amorphous In-Ga-Zn oxide (In:Ga:Zn = 1:3:2), Zn atom (bonded to 4 O; 3.70 Å from the defect) at an O vacancy holding one H (charge +1; as H on metal; the missing O was bonded to 1 In, 1 Ga and 1 Zn; nearest metals Zn at 1.7 Å, Ga at 2.0 Å, In at 2.6 Å, Ga at 3.1 Å and Ga at 3.2 Å); LAK on r2SCAN geometries (remark: such values missed their lab check; a learned potential made the glass); ⁶⁷Zn NQCC (C_Q) 18.3 MHz
the gas-phase addition Nb((CH3)3CN)(N(CH3)2)3 + SiH4 → NbH(SiH3NC(CH3)3)(N(CH3)2)3; PBE0-D3(BJ)//ωB97X-D3(BJ) (remark: not checked against measurements); 298 K activation enthalpy for the singlet channel measured from the separated-reactant asymptote 46.6 kJ/mol
hydroxyl-covered α-Al2O3(0001) surface bearing 15.3 bridging OH groups nm⁻², reaction O-H* + O-GaEt2* → (O)2GaEt* + C2H6 (later ligand exchange; following O-H* + GaEt3 → O-GaEt2* + C2H6; the grafted Ga is bonded to one O and one OH of the surface), 1.37 nm² cell; ωB97M-V//r2SCAN+rVV10 (remark: not checked against measurements); energy change of reaction, final state = separated products -0.18 eV; ΔE_rxn (separated products, best site found) -0.77 eV; ΔE_rxn (adsorbed products, before desorption) -0.52 eV; desorption energy of the gaseous product 0.34 eV
orthorhombic Ir1 Si1 in #62, free-standing [010] nanowire (d = 0.58 nm), 6 atoms per repeat, as Ir3Si3; RPBE on rescaled r2SCAN geometries (remark: its moments gain little, and may vanish with more k-points); max. site magnetic moment 0.10 μB; minimum local magnetic moment (negative if antiparallel to the largest) 0.00 μB; net total of the atom-resolved magnetic moments (6-atom cell) 0.24 μB
fluorinated (0001) surface of wurtzite ZnO (5.6 bridging fluorine atoms per nm²) after exchanging 3.7 oxygen atoms per nm² for 2 fluorine atoms apiece, 1.08 nm² cell; r2SCAN+rVV10 (remark: the polar slab has an unscreened field); highest occupied energy level in the top half of the slab with respect to vacuum -7.44 eV; conduction band edge of the slab's upper half on the absolute (vacuum) scale -5.75 eV
[Cu(C2F3O2)(H2O)5]⁺(aq), octahedral, doublet, ligand bound by 1 carboxyl O; ligand, in any protonation state: trifluoroacetate; B3LYP-D4/C-PCM with no outer waters; highest vibrational wavenumber in the harmonic approximation 3842 cm-1
rutile TiO2, (101) film strained 50% of the way to the lattice of RuO2, space group P21/c, the ideal rutile cell's axes; PBEsol (remark: not checked against measurements); lattice constant a 4.602 angstrom; cell length b 4.530 angstrom; cell length c 2.945 angstrom; volume per formula unit 30.70 Å³; maximum lattice angle deviation from 90° 0.5 °
Si0.5Ge0.5(100)-(2×1), with one H on each dimer atom, etch step (*Ge)Ge(OH)3 + H2O(g) + H2O(g) → *GeH + Ge(OH)4(g) + H2O(g) (H2O breaking the last Ge-Ge back bond, with a second H2O as the proton's relay; once the site has reacted with 2 H2O), 1.22 nm² cell; ωB97M-V//r2SCAN+rVV10 with a CCSD(T) cluster correction (remark: r2SCAN+rVV10 missed its lab check on barriers; a higher saddle may lie on the way; a lower path may exist; one random arrangement of the alloy); activation energy E_a, referenced to the adsorbed state 2.04 eV; transition state energy with respect to the separated reactants 1.13 eV; energy barrier of the back reaction from the adsorbed products 1.81 eV
hexagonal Ni1 Sb3 Zr5 in #193, r2SCAN structure; r2SCAN with spin–orbit coupling + Boltzmann transport with a constant mean free path (remark: not checked against measurements); [ρ(B) − ρ(0)]/ρ(0) (orbital, B ⊥ J, mean of three axes, Bλ = 100 T nm) 3.3 %; [ρ(B) − ρ(0)]/ρ(0) (orbital, B ⊥ J, mean of three axes, Bλ = 1000 T nm) 88 %; orbital contribution to the longitudinal magnetoresistance at Bλ = 100 T nm, averaged over x, y and z 1.5 %; orbital contribution to the longitudinal magnetoresistance at Bλ = 1000 T nm, averaged over x, y and z 22 %
orthorhombic B1 Ba1 Pd4 in #62, r2SCAN structure, axes b < a < c; LAK; ⟨v_F⟩ 5.03 ×10⁵ m/s
hexagonal GaN, point defect P_{N}, charge +1, spin 1/2, about C1 symmetry, nucleus: Ga with 3 N at 1.91 to 1.93 Å and 1 P at 2.25 Å, 2.25 Å from the atom with the most spin; PBEsol on HSE06 geometries; e²qQ/h for ⁶⁹Ga 15.9 MHz; Voronoi spin population of the atom 0.015 electrons
HCOOH adsorbed on Ru(0001); r2SCAN+rVV10//rev-vdW-DF2 (remark: the same calculation in rev-vdW-DF2 missed its lab check on binding energies); harmonic ΔG_ads at 200 °C, 10 Pa 0.19 eV; harmonic ΔG_ads at 300 °C, 10 Pa 0.43 eV; harmonic ΔG_ads at 400 °C, 10 Pa 0.67 eV
3C-SiC in #216, point defect In_{Si}, charge -1, no free-carrier scattering, 1e20 defects/cm³; HSE06 (partly with r2SCAN force constants) + T-matrix and Boltzmann transport (remark: the same calculation in r2SCAN missed its lab check on dopants that give free carriers; from a small supercell, whose images affect the defect strongly); mean phonon-defect scattering rate at 2 THz (mass perturbation only) 0.80 ns⁻¹; mean phonon-defect scattering rate at 3 THz (mass perturbation only) 6.3 ns⁻¹; mean phonon-defect scattering rate at 4 THz (mass perturbation only) 44 ns⁻¹; mean phonon-defect scattering rate at 6 THz (mass perturbation only) 330 ns⁻¹; mean phonon-defect scattering rate at 8 THz (mass perturbation only) 84 ns⁻¹; mean phonon-defect scattering rate at 12 THz (mass perturbation only) 59 ns⁻¹
one extra Ir atom in 7% F fluorosilicate glass (SiOF), charge 0, mean over cells; r2SCAN+rVV10 on r2SCAN geometries (remark: not checked against measurements; the glass is a bond-switching model); effective migration barrier over 10 Å, measured from the lowest site 2.09 eV
CH3NH adsorbed on Si-terminated ZrSi2(021) (axes c < a < b); RPBE//rev-vdW-DF2 (remark: the same calculation in rev-vdW-DF2 missed its lab check); E_form (ref. CH4(g), NH3(g), H2(g)) 0.21 eV
Ir on Pd's site in amorphous Pd80Si20, mean over sites; r²SCAN (remark: this method missed its lab check; a learned potential made the glass; other atoms move most in some hops; some hops don't start from their lowest state; some hops differ from the host atom's; sites were chosen for an easy hop of the host's atom); Q − Q_self for the vacancy hop, with Pd as the self-diffusing atom (barrier difference less binding) 0.07 eV
hydrolytic Si–C scission aided by NH3(aq) in the SiF3-CH3 cluster representing a low-k SiCOH dielectric, 3 further explicit waters, etchant at 1 mol/L, associative path; r2SCAN-D4/SMD//B3LYP-D4 (remark: this method missed its lab check); G(reactant complex) − G(separated reactants) at 25 °C 27.2 kJ/mol; Gibbs free energy difference ΔG at 25 °C of transition state 1 (Si-O formation accompanied by H transfer) with respect to the sum of the isolated reactants 34.2 kJ/mol; Gibbs free energy of the intermediate (adduct) relative to the separated reactants at 25 °C -16.0 kJ/mol; Gibbs energy of the second transition state relative to the separated reactants (Si-O forms, Si-C breaks and H transfer, 25 °C) 115.1 kJ/mol; product-complex free energy at 25 °C, referenced to the free reactants -119.9 kJ/mol
Si(100)-(2×1) with H-Si-Si-H surface dimers (one H per dimer atom), reaction Si-H* + B2H6 → Si-B2H5* + H2, 1.18 nm² cell; optB88-vdW//r2SCAN+rVV10 (remark: r2SCAN+rVV10 missed its lab check on barriers; a lower path may exist; other bonds change too); activation energy E_a referenced to the adsorbed state 1.54 eV; E_TS relative to the separated reactants 1.26 eV
distorted cubic TaN(100) without adsorbates, O atom (bonded to 2 Ta of the surface; one of 2 alike) of reacted O3 (split into 3 × O (on Ta)), coverage 0.65 per nm²; RPBE ΔSCF on r2SCAN+rVV10 geometries (remark: its lab check passed, but had no case like this; the thin slab distorts; the surface is metastable, as it has a lower form; the slab is probably too thin, so it may be 0.4 eV off; other products may be lower); O 1s core-level binding energy (CLBE, Fermi-level reference, aligned to one measured peak) 530.13 eV
first intermediate in the aqueous cleavage of the Si-Si bond of SiH(OH)-Si on an edge of a ten-atom cage cut from silicon and capped with H, as on a (100) face (a cluster model of silicon) by HF2⁻, 3 further explicit waters, etchant at 1 mol/L, associative path; at this point: adduct; B3LYP-D4/C-PCM; Si–Si_LG distance (LG: leaving group) 2.359 angstrom; new Si–F bond length 1.873 angstrom; ∠(new ligand–central atom–leaving group) 89 °
Si-terminated bare CoSi2(111) surface (outermost trilayer Si-Co-Si), N atom (bonded to 2 C and Hf) of intact adsorbed Hf(NMe2)4, coverage 0.91 per nm²; PBEsol ΔSCF on r2SCAN+rVV10 geometries (remark: its lab check passed, but had no case like this; the hole is probably overscreened in this small cell); N 1s core-level binding energy (CLBE, Fermi-level reference, aligned to one measured peak) 398.36 eV
asymmetric 41.0° grain boundary (1 -11 7)/(3 -3 1) (Σ57) in fcc Ir; PBEsol with spin–orbit coupling + Landauer transport (remark: the same calculation in r2SCAN missed its lab check); specific resistance (resistance × area) 0.653 fΩ m²; ⟨R⟩ for electrons impinging from the (1 -11 7) grain 56.2 %; ⟨R⟩ for electrons impinging from the (3 -3 1) grain 55.1 %; specific Landauer conductance (per unit area) 0.8522 ×10¹⁵ S/m²
hexagonal La2O3, point defect C_{La}, charge +3, spin 1, about C1 symmetry, nucleus: O with 4 La at 2.34 to 2.43 Å, 6.4 Å from the atom with the most spin; HSE06 (remark: a lower, rearranged state exists; not fully relaxed); atomic p spin population ρ_p (PAW sphere) 0.029 electrons
gas-phase reaction Ta((CH3)3CN)(N(CH3)2)3 → Ta((CH3)3CN)(N(CH3)2)2 + N(CH3)2; ωB97M-V//PBE0-D3(BJ) (remark: not checked against measurements); enthalpy of reaction at 298 K 381.2 kJ/mol
H_O in a-InGaO (In:Ga = 1:5), mean over 11 sites with 3 Ga around the site; HSE06 (remark: a learned potential made the glass; not checked against measurements; the RPA puts such levels lower in energy; some of its traps are shallow in r2SCAN, and may ionise in a larger cell); (+/-) defect level below the bottom of the conduction band -0.35 eV; +1/-1 defect level depth below the conduction band edge (positive = below E_C), after any hop to a lower-energy site in each charge state -0.44 eV
the gas-phase dissociation GaFI⁻ → GaF + I⁻; ωB97M-V//ωB97X-D3(BJ) (remark: not checked against measurements); dissociation energy D_0 0.80 eV
gas-phase ion-pair dissociation e⁻ + BHBr2 → BBr2⁺ + H⁻ + e⁻; PBE0-D3(BJ)//ωB97X-D3(BJ) (remark: not checked against measurements); thermochemical onset at 0 K 10.85 eV
an uncharged 180° domain wall in an SnS-type monolayer of SnSe, at +2% strain along the armchair axis with the other axis held, started between two rows, two walls per 10 cells; r2SCAN+rVV10 (remark: not checked against measurements; the wall may be at a saddle, and functionals differ widely); domain wall formation energy (< 0 when stripe domains are lower in energy) 61.05 meV/Å; wall width (from the steepest gradient between rows) 5.5 Å; max. polar off-centering between DWs divided by the monodomain value 0.99
SiF4/Mo(110), clean surface, coverage 0.89 per nm², reacted: split into SiF3 (on Mo) and F (on Mo), 1 Si-F bond opened; vdW-DF2 (remark: the same calculation in r2SCAN+rVV10 missed its lab check; other products may be lower); energy change on reactive adsorption of the gas-phase molecule (negative if exothermic) -0.91 eV
rutile GeO2 in P42/mnm, interstitial Al, in the lowest form on its migration path; PBEsol (remark: not checked against measurements); relaxation volume ΔV_rel of the +3 charge state, Fermi energy at the valence band edge 16.7 Å³; relaxation volume at charge +3, Fermi level at the bottom of the conduction band 41.4 Å³
amorphous multicomponent oxide with In, Ga and Zn cations in a mole ratio of 1:3:6, Zn atom (bonded to 4 O and 1 H; to 4 O without the defect; 2.22 Å from the defect) at an O vacancy holding one H (charge -1; as H on metal; the missing O was bonded to 2 Ga and 2 Zn; nearest metals Ga at 1.3 Å, Zn at 1.8 Å, Zn at 2.0 Å, Zn at 3.1 Å and Ga at 3.6 Å); HSE06 on r2SCAN geometries (remark: such values missed their lab check; a learned potential made the glass; metals trap two of the electrons, and in HSE06 such forms are almost never as stable as charge +1; includes a lasting rearrangement of the glass); ⁶⁷Zn NQCC (C_Q) 22.1 MHz
amorphous In-Ga-Zn oxide (In:Ga:Zn = 2:1:1), O atom (bonded to 3 In and 1 Zn; 3.24 Å from the defect) at interstitial H (charge -1; as a hydroxyl; nearest metals In at 2.5 Å, Zn at 2.6 Å, Ga at 2.6 Å, In at 2.6 Å and In at 3.0 Å); r²SCAN (remark: such values missed their lab check; a learned potential made the glass; it may ionize in a larger cell; metals trap two of the electrons, and in HSE06 such forms are almost never as stable as charge +1; includes a lasting rearrangement of the glass); ¹⁷O quadrupole coupling C_Q (eQV_zz/h) -2.99 MHz; asymmetry parameter of the nuclear quadrupole interaction 0.84